Simulation summary

Zr₃C (#182) / AM05 (remark: doubtful: it includes the strain energy of another functional's geometry) / formation energy: -0.39 eV/atom